{"compound": "trigonal SnS2 (0001)/hexagonal GaS (0001)", "method": "r2SCAN+rVV10 with HSE06 band edges", "barrier height for holes going from the film to the substrate [eV]": -1.13, "barrier height for electrons going from the substrate to the film [eV]": -1.13}
{"compound": "trigonal SiO2 (10-10)/γ-Bi2MoO6 (120)", "method": "r2SCAN+rVV10 with HSE06 band edges", "barrier height for holes going from the film to the substrate [eV]": -1.16, "barrier height for electrons going from the substrate to the film [eV]": 3.66}
{"compound": "cubic AlP (110)/rhombohedral ZnSnF6 (01-12), lattice match 2", "method": "r2SCAN+rVV10 with HSE06 band edges", "barrier height for holes going from the film to the substrate [eV]": 3.99, "barrier height for electrons going from the substrate to the film [eV]": -0.0709}
{"compound": "P-3m1 HfS2(0001) on R-3m B6As(0001)", "method": "r2SCAN+rVV10 with HSE06 band edges", "barrier height for holes going from the film to the substrate [eV]": 1.55, "barrier height for electrons going from the substrate to the film [eV]": 0.00964}
{"compound": "tetragonal BaO2 (001)/cubic Cu3TaSe4 (100)", "method": "r2SCAN+rVV10 with HSE06 band edges", "barrier height for holes going from the film to the substrate [eV]": -0.657, "barrier height for electrons going from the substrate to the film [eV]": 0.805}
{"compound": "triclinic In4Sn3O12 (01-1)/cubic ZrO2 (111)", "method": "r2SCAN+rVV10 with HSE06 band edges", "barrier height for holes going from the film to the substrate [eV]": -0.358, "barrier height for electrons going from the substrate to the film [eV]": -2.57}
{"compound": "Fm-3m NaCl(100) on P63/mmc InGaO3(0001)", "method": "r2SCAN+rVV10 with HSE06 band edges", "barrier height for holes going from the film to the substrate [eV]": -0.0661, "barrier height for electrons going from the substrate to the film [eV]": 3.32}
{"compound": "cubic SrO (100)/monoclinic Y2MoO6 (100), lattice match 2", "method": "r2SCAN+rVV10 with HSE06 band edges", "barrier height for holes going from the film to the substrate [eV]": 0.413, "barrier height for electrons going from the substrate to the film [eV]": 1.86}